First-principles data

BuPO3H2 adsorbed on Si(100)-(2×1), with one OH and one H on each dimer, and every OH on the same side of the row, molecular adsorption, coverage 0.42 nm⁻² by RPBE-D3//r2SCAN+rVV10 (remark: not checked against measurements) -> energy of adsorption, negative when adsorption is favorable -0.99 eV
NH2 adsorbed on TiN(111), with a full layer of O in the places of the next N, coverage 1.08 per nm², intact by RPA@PBEsol//r2SCAN+rVV10 (remark: not checked against measurements; an idealized termination; a bond of the surface opens) -> energy of adsorption, negative when adsorption is favorable -2.52 eV
H₂S on OH-terminated 4H-SiC(0001), all top-layer Si dangling bonds capped by OH, molecular adsorption, coverage 1.02 nm⁻² by CCSD(T)-corrected RPA+rSE//r2SCAN+rVV10 (remark: not checked against measurements; an idealized termination) -> energy of adsorption, negative when adsorption is favorable -0.20 eV
bare m-HfO₂(-111) with adsorbed WCl₅, molecular adsorption, coverage 0.76 nm⁻² by rev-vdW-DF2//r2SCAN+rVV10 (remark: not checked against measurements) -> energy of adsorption, negative when adsorption is favorable -3.16 eV
AlMeCl2 adsorbed on a free monolayer of MoS2, coverage 0.72 per nm², intact by RPBE-D3//r2SCAN+rVV10 (remark: not checked against measurements; counts from the monomer, though the vapour can be largely dimers) -> energy of adsorption, negative when adsorption is favorable -0.69 eV
AlMe3 adsorbed on fluorinated α-Al2O3(0001), with 15.3 bridging F per nm², coverage 0.73 per nm², intact by RPBE-D3//r2SCAN+rVV10 (remark: not checked against measurements; counts from the monomer, though the vapour can be largely dimers) -> energy of adsorption, negative when adsorption is favorable -0.38 eV
SiI₂(CH₃)₂/Mo(110) adsorption system by r2SCAN+rVV10//rev-vdW-DF2 (remark: the same calculation in rev-vdW-DF2 missed its lab check; some starts fell apart, so it may be short-lived) -> Ead (negative = bound) -1.61 eV, formation energy w.r.t. CH₄(g) + SiH₄(g) + HI(g) + H₂(g) -2.80 eV
BH₂OC(CH₃)(CHC(CH₃)(O))* on Cu(111) by r2SCAN+rVV10//rev-vdW-DF2 (remark: the same calculation in rev-vdW-DF2 missed its lab check) -> Ead (negative = bound) -0.61 eV, formation energy w.r.t. BH₃(g) + H₂O(g) + CH₄(g) + H₂(g) 3.64 eV
tBuNH2 adsorbed on β-Si3N4(0001) with 6.0 NH2 and 6.0 NH per nm², molecular adsorption, coverage 0.67 nm⁻² by HSE06-D3//r2SCAN+rVV10 (remark: not checked against measurements) -> energy of adsorption, negative when adsorption is favorable -0.53 eV
PH₃ adsorbed on bare hexagonal La₂O₃(0001), molecular adsorption, coverage 0.83 nm⁻² by r2SCAN+rVV10 (remark: not checked against measurements) -> energy of adsorption, negative when adsorption is favorable -0.39 eV
(benzene)(1,3-cyclohexadiene)ruthenium adsorbed on α-cristobalite SiO2(101) with 4.9 single silanols per nm², molecular adsorption, coverage 0.61 nm⁻² by ωB97M-V//r2SCAN+rVV10 (remark: the same calculation in r2SCAN+rVV10 missed its lab check) -> energy of adsorption, negative when adsorption is favorable -0.91 eV
atomic Cl adsorbed on Si-terminated IrSi(011) (axes b < a < c) by r2SCAN+rVV10//rev-vdW-DF2 (remark: the same calculation in rev-vdW-DF2 missed its lab check) -> Ead (negative = bound) -3.80 eV, formation energy with HCl(g) and H₂(g) as reference states -1.53 eV
NF3 adsorbed on fluorinated wurtzite ZnO(10-10), with 11.9 F per nm², coverage 0.75 per nm², intact by HSE06-D3//r2SCAN+rVV10 (remark: not checked against measurements; the surface is metastable, as it has a lower form; at best metastable, as a reacted form is lower in r2SCAN+rVV10) -> energy of adsorption, negative when adsorption is favorable -0.15 eV
NH adsorbed on bare cubic TaN(100), distorted, coverage 0.65 per nm², intact by vdW-DF2 (remark: the same calculation in r2SCAN+rVV10 missed its lab check; the clean slab has a lower form in this method; the thin slab distorts; the surface is metastable, as it has a lower form) -> energy of adsorption, negative when adsorption is favorable -5.17 eV
HfCl₄ adsorption complex on hydroxylated m-ZrO₂(-111) (2.3 terminal OH/nm², 2.3 bridging OH/nm², 2.3 H₂O/nm²), molecular adsorption, coverage 0.75 nm⁻² by RPBE-D3//r2SCAN+rVV10 (remark: not checked against measurements; a bond of the surface opens) -> energy of adsorption, negative when adsorption is favorable -2.03 eV
InCl₃ on a (2×2)-O overlayer at fcc hollows on Ir(111), θ_O = 1/4 ML, molecular adsorption, coverage 0.98 nm⁻² by r2SCAN+rVV10 (remark: not checked against measurements; partly dissociated, with a bond stretched by over 18%; counts from the monomer, though the vapour can be largely dimers) -> energy of adsorption, negative when adsorption is favorable -2.88 eV
atomic Cl adsorbed on bare tetragonal W2N(001), of the β-Mo2N type, surface coverage 0.68 /nm² by RPBE (remark: the same calculation in r2SCAN+rVV10 missed its lab check; the surface is metastable, as it has a lower form) -> energy of adsorption, negative when adsorption is favorable -3.88 eV, adsorption energy relative to ½ Cl₂ -2.58 eV
CF₄ adsorbed at the hydroxylated (001) surface of anatase TiO₂, with a terminal OH density of 4.7 nm⁻², molecular adsorption, coverage 0.78 nm⁻² by r2SCAN+rVV10 (remark: not checked against measurements; the real surface's reconstruction is left out) -> energy of adsorption, negative when adsorption is favorable -0.28 eV
Ru(CH2CHCHCH2)(PhEt) adsorbed on Ru(0001) precovered with 3.8 NH per nm², 1.59 nm² cell, PhEt: ethylbenzene by optB88-vdW//rev-vdW-DF2 (remark: the same calculation in rev-vdW-DF2 missed its lab check on clean surfaces) -> Ead (negative = bound) -2.03 eV, ΔE_ads relative to the clean surface (positive = weaker adsorption) 1.23 eV
trisilylamine adsorbed on fluorinated β-Ga2O3(010), with 2.9 terminal F and 8.7 bridging F per nm², coverage 0.73 per nm², intact by rev-vdW-DF2//r2SCAN+rVV10 (remark: not checked against measurements; the surface is metastable, as it has a lower form; at best metastable, as a reacted form is lower in r2SCAN+rVV10) -> energy of adsorption, negative when adsorption is favorable -1.10 eV
Hf(NMe2)4 adsorbed on GaN(0001), with OH on three in four of the top Ga atoms and H2O on the rest, molecular adsorption, coverage 0.95 nm⁻² by ωB97M-V//r2SCAN+rVV10 (remark: not checked against measurements; the slab has an unscreened polarization field; the surface is metastable, as it has a lower form; at best metastable, as a reacted form is lower in r2SCAN+rVV10) -> energy of adsorption, negative when adsorption is favorable -0.83 eV
atomic O adsorbed on a free monolayer of WS₂, surface coverage 0.72 /nm² by ωB97M-V//r2SCAN+rVV10 (remark: not checked against measurements) -> energy of adsorption, negative when adsorption is favorable -2.90 eV, adsorption energy relative to ½ O₂ -0.22 eV
Ni(Me-amd)2 adsorbed on Al/Ni-terminated NiAl(110) precovered with 4.9 CN per nm², 1.64 nm² cell, Me-amd: N,N'-dimethylacetamidinate by r2SCAN+rVV10//rev-vdW-DF2 (remark: the same calculation in rev-vdW-DF2 missed its lab check on clean surfaces) -> Ead (negative = bound) -3.34 eV
SiFI3 adsorbed on Mo/Si-terminated tetragonal MoSi2(110) by optB88-vdW//rev-vdW-DF2 (remark: the same calculation in rev-vdW-DF2 missed its lab check) -> Ead (negative = bound) -3.14 eV, formation energy w.r.t. HF(g) + SiH₄(g) + HI(g) + H₂(g) -6.41 eV